DFT results

When carbon at the oxygen position next to zirconium at the silicon position in low quartz (O2Si) (charge +2, C1 symmetry, local vibrational mode: the only one, mainly a stretch of O-C) is calculated with r2SCAN (remark: its lab check passed, but had no case like this), the ω_harm is 1543 cm⁻¹, the vibrational frequency in the harmonic approximation with the defect's C labelled as ¹³C rather than ¹²C is 1506 cm⁻¹ and the harmonic vibrational frequency with ¹⁸O substituted for ¹⁶O at an O site 1.27 Å from the defect C atom is 1511 cm⁻¹.
When the band of the umbrella of CH3 bonded to C (mixed with the wag of CH2 bonded to C and N; one mode per cell) at the reacting site after the step Si-H* + Hf(NEtMe)4 → Si-NEtMe* + HfH(NEtMe)3 on hydrogen-terminated silicon (100)-(2×1) with one hydrogen atom at each end of every dimer (simulation cell of 1.2 nm²) is calculated with r²SCAN+rVV10 (remark: the product may have lower forms), the harmonic vibrational wavenumber ν̃ is 1389 cm⁻¹.